Calculations on trigonal Ca2ZnF6 (P-3m1) with HSE yield a calculated bandgap energy of 7.63 eV. Calculations on AlNbO4 (P2/c) with DFT-LDA (remark: without LO-TO splitting) yield a maximum zone-center phonon frequency (no LO-TO splitting) of 839 cm⁻¹. With GGA-PBEsol, we obtain for triclinic AgCdVSO3 (P1) (same cell size and shape as AgZnVSO3) an avg. NN distance r_NN of 1.914 Å. With PET-MAD-S 1.6 (machine-learned potential), we obtain for Ta4WTi (P4/mmm) an E_form of -0.01 eV/atom. With PET-OMat-S (machine-learned potential), we obtain for tetragonal LaZn3Ge (I4mm) a mean atomic volume of 19.8 Å^3/atom. With PET-OMat-S+D3(BJ) (machine-learned potential), we obtain for rhombohedral In3Al2P2As3 (R3m) ((0001) biaxial strain, ε = -1%) a mean atomic volume of 24.6 Å^3/atom. Calculations on AlGa3N4 (I-42m) with GFN1-xTB (tight binding) yield a mean atomic volume of 12.8 Å^3/atom. With HSEsol+SOC, we obtain for rhombohedral InAl4SbAs4 (R3m) ((11-20) biaxial strain, ε = -1%) a calculated E_g (direct) of 1.258 eV, an E(ε) − E(0) of 2.230 meV per atom and a direction-averaged in-plane stress σ_ip (positive for tension) of -1.460 GPa.